{"formula": "SiH2I2 on the clean rutile TiO2(110) surface", "case": "0.87 intact molecules per nm²", "xc": "r2SCAN+rVV10", "remark": "at best metastable, as a reacted form is lower in r2SCAN+rVV10", "net QTAIM charge of the adsorbate [e]": 0.13, "vacuum level shift upon adsorption [eV]": -0.73}
{"formula": "SiH2CH3 adsorbate on the Si termination of TiSi2(111) (C54 structure) with an existing titanium adlayer of 17.6 atoms nm⁻²", "case": "A = 1.36 nm²", "xc": "rev-vdW-DF2", "remark": "the program warned about an electronic state; an adsorbed state may be short-lived", "net atoms-in-molecules (AIM) charge of the adsorbate [e]": -1.23, "adsorption-induced work function change [eV]": -0.06, "largest harmonic frequency of the adsorbed species [1/cm]": 3006}
{"formula": "Rh(EtCp)(cod) adsorbed on Rh(211) precovered with 11.2 H per nm²", "case": "1.78 nm² cell, cod: 1,5-cyclooctadiene", "xc": "rev-vdW-DF2", "remark": "an adsorbate's ring lies on the surface, and has nearly left its metal", "net atoms-in-molecules (AIM) charge of the adsorbate [e]": 0.25, "adsorption-induced work function change [eV]": -1.34, "largest harmonic frequency of the adsorbed species [1/cm]": 3100}
{"formula": "IrCl on Al/Ir-terminated IrAl(110) with 3.9 preadsorbed I atoms/nm²", "case": "A = 1.02 nm²", "xc": "rev-vdW-DF2", "net atoms-in-molecules (AIM) charge of the adsorbate [e]": -1.25, "adsorption-induced work function change [eV]": 0.27, "largest harmonic frequency of the adsorbed species [1/cm]": 296}
{"formula": "CH3F on clean monoclinic HfO2(-111)", "case": "0.76 intact molecules per nm²", "xc": "r2SCAN+rVV10", "net QTAIM charge of the adsorbate [e]": 0.00, "vacuum level shift upon adsorption [eV]": -0.52}
{"formula": "HCHO* on CH2CHCHCH2-precovered Ru(0001), 2.0 CH2CHCHCH2 nm⁻²", "case": "A = 1.02 nm²", "xc": "rev-vdW-DF2", "net atoms-in-molecules (AIM) charge of the adsorbate [e]": -0.66, "adsorption-induced work function change [eV]": 0.06, "largest harmonic frequency of the adsorbed species [1/cm]": 2871}
{"formula": "CHNH2/Ni2Al3(10-11) (Al-terminated)", "xc": "rev-vdW-DF2", "net atoms-in-molecules (AIM) charge of the adsorbate [e]": -1.46, "adsorption-induced work function change at a coverage of one adsorbate per 1.21 nm² [eV]": -0.34, "largest harmonic frequency of the adsorbed species [1/cm]": 3335}
{"formula": "MoCl4 on O-precovered Mo(321) (10.8 O/nm²)", "case": "A = 1.11 nm²", "xc": "rev-vdW-DF2", "remark": "the layer rearranges into a higher form than its reference, and a lower one may exist; it may split as it lands", "net atoms-in-molecules (AIM) charge of the adsorbate [e]": -0.98, "adsorption-induced work function change [eV]": 0.24, "largest harmonic frequency of the adsorbed species [1/cm]": 365}
{"formula": "atomic I on Me-amd/Ir(111) (2.5 Me-amd per nm²)", "case": "1.61 nm² cell, Me-amd: N,N'-dimethylacetamidinate", "xc": "rev-vdW-DF2", "net atoms-in-molecules (AIM) charge of the adsorbate [e]": -0.11, "adsorption-induced work function change [eV]": -0.02, "largest harmonic frequency of the adsorbed species [1/cm]": 107}
{"formula": "Cu(CH3CH(CH2)CH3) adsorbed on Al/Cu-terminated η2-CuAl(001) (axes b < c < a)", "xc": "rev-vdW-DF2", "net atoms-in-molecules (AIM) charge of the adsorbate [e]": -1.01, "adsorption-induced work function change at a coverage of one adsorbate per 1.23 nm² [eV]": -0.15, "largest harmonic frequency of the adsorbed species [1/cm]": 2998}
{"formula": "SiH2I adsorbed on Si-terminated TaSi2(10-12) precovered with 9.2 Cl per nm²", "case": "1.53 nm² cell", "xc": "rev-vdW-DF2", "remark": "the surface itself rearranges; the layer rearranges into a higher form than its reference, and a lower one may exist; the layer has a lower arrangement that the search missed; may include a further rebuilding of the surface; the layer is metastable", "net atoms-in-molecules (AIM) charge of the adsorbate [e]": 0.07, "adsorption-induced work function change [eV]": -0.07, "largest harmonic frequency of the adsorbed species [1/cm]": 2163}
{"formula": "ZrHF3* on Al-terminated D0₂₃ (tI16) ZrAl3(110)", "xc": "rev-vdW-DF2", "net atoms-in-molecules (AIM) charge of the adsorbate [e]": -1.83, "adsorption-induced work function change at a coverage of one adsorbate per 1.47 nm² [eV]": -0.04, "largest harmonic frequency of the adsorbed species [1/cm]": 1239}